First-principles data

formula & system & method & remark & C_Q(⁷¹Ga) [MHz] \\
\hline
amorphous InGaZnO4 cooled from the melt at 3 K/ps & Ga atom (bonded to 4 O; 2.98 Å from the defect) at an O vacancy holding one H (charge -1; as H on metal; the missing O was bonded to 2 In, 1 Ga and 1 Zn; nearest metals In at 1.3 Å, In at 2.1 Å, Ga at 2.3 Å, Zn at 2.7 Å and Ga at 3.4 Å) & HSE06 on r2SCAN geometries & such values missed their lab check; a learned potential made the glass; metals trap two of the electrons, and in HSE06 such forms are almost never as stable as charge +1 & -23.0 \\